CsSnClI2 in Pmmm (+1% biaxial strain in the (001) plane, other dimensions held) was studied in PBEsol, where its energy difference ΔE with respect to the unstrained lattice equals 0.936 meV atom⁻¹ and its average of the two in-plane principal stresses (tension taken as positive) equals 0.456 GPa.
6H-Ba4Ta2O9 in P63/m (+1.2% isotropic strain within the (0001) plane) was studied in PET-OMAD-S (machine-learned potential), where its energy difference ΔE with respect to the unstrained lattice equals 2.333 meV atom⁻¹ and its average of the two in-plane principal stresses (tension taken as positive) equals 1.758 GPa.
Within PBEsol, anti-La2O3-type Mg3Sb2 (-1% isotropic strain within the (10-10) plane) is found to have an energy difference ΔE with respect to the unstrained lattice of 1.198 meV atom⁻¹ and an average of the two in-plane principal stresses (tension taken as positive) of -0.754 GPa.
ScGaO3 (scandium gallium oxide) in P63/mmc (+1% isotropic strain within the (0001) plane) was studied in PET-OMat-S (machine-learned potential), where its energy difference ΔE with respect to the unstrained lattice equals 1.920 meV atom⁻¹ and its average of the two in-plane principal stresses (tension taken as positive) equals 2.642 GPa.
wurtzite AlN in P63mc (+3.6% biaxial strain in the (0001) plane) was studied in r2SCAN, where its energy difference ΔE with respect to the unstrained lattice equals 37.55 meV atom⁻¹ and its average of the two in-plane principal stresses (tension taken as positive) equals 15.08 GPa.
Within GFN1-xTB (tight binding), the Ru-Rh compound Ru11Rh in Amm2 (+2.4% isotropic strain within the (010) plane) is found to have an energy difference ΔE with respect to the unstrained lattice of 21.57 meV atom⁻¹ and an average of the two in-plane principal stresses (tension taken as positive) of 9.592 GPa.
Cs3Cu8Se6 in C2/m (+1% biaxial strain in the (001) plane) was studied in PET-OMat-S (machine-learned potential), where its energy difference ΔE with respect to the unstrained lattice equals 1.006 meV atom⁻¹ and its average of the two in-plane principal stresses (tension taken as positive) equals 0.692 GPa.
ordered SnCdSe1.5Te0.5 in Pmmm (+0.75% isotropic strain within the (001) plane) was studied in PET-OMAD-S (machine-learned potential), where its energy difference ΔE with respect to the unstrained lattice equals 0.823 meV atom⁻¹ and its average of the two in-plane principal stresses (tension taken as positive) equals 0.675 GPa.
MnP-type NiSi in Pnma (-1.5% (100) biaxial strain, out-of-plane dimension fixed) was studied in GFN1-xTB (tight binding) (remark: doubtful: it relaxed to a cell whose proportions differ from the given one's by over 8%), where its energy difference ΔE with respect to the unstrained lattice equals 3.499 meV atom⁻¹ and its average of the two in-plane principal stresses (tension taken as positive) equals -3.023 GPa.
ordered Rb0.5Li0.5TaO3 in Pmm2 (under uniaxial strain of +2% in the [100] direction) was studied in PBEsol, where its energy difference ΔE with respect to the unstrained lattice equals 5.217 meV atom⁻¹ and its σ (uniaxial, tension positive) equals 6.694 GPa.
Within PBEsol, the Co-Ni compound Co5Ni in P2/m (-1.5% isotropic strain within the (001) plane) (remark: doubtful) is found to have an energy difference ΔE with respect to the unstrained lattice of 8.236 meV atom⁻¹.
Within PET-MAD-S 1.6 (machine-learned potential), ordered W0.75Mo0.25O3 in Amm2 (under uniaxial strain of -1.2% in the [010] direction) is found to have an energy difference ΔE with respect to the unstrained lattice of 1.317 meV atom⁻¹ and a σ (uniaxial, tension positive) of -2.514 GPa.
Within PBE+D3(BJ), matlockite-type CaHBr (+1% isotropic strain within the (001) plane) is found to have an energy difference ΔE with respect to the unstrained lattice of 0.718 meV atom⁻¹ and an average of the two in-plane principal stresses (tension taken as positive) of 0.590 GPa.
YAlO3 (yttrium aluminum oxide) in R-3c (under uniaxial strain of +1.5% in the [0001] direction) was studied in PET-OMat-S (machine-learned potential), where its energy difference ΔE with respect to the unstrained lattice equals 2.300 meV atom⁻¹ and its σ (uniaxial, tension positive) equals 4.655 GPa.
Within GFN1-xTB (tight binding), an isolated sheet of WSe2 (tungsten selenide) (+4% in-plane biaxial strain) is found to have an energy difference ΔE with respect to the unstrained lattice of 35.78 meV atom⁻¹ and an average in-plane stress (tensile positive) of 4.254 N/m.
Within rev-vdW-DF2, Ge2Bi2Te5 in R3m (-1% biaxial strain in the (0001) plane) is found to have an energy difference ΔE with respect to the unstrained lattice of 1.525 meV atom⁻¹ and an average of the two in-plane principal stresses (tension taken as positive) of -0.743 GPa.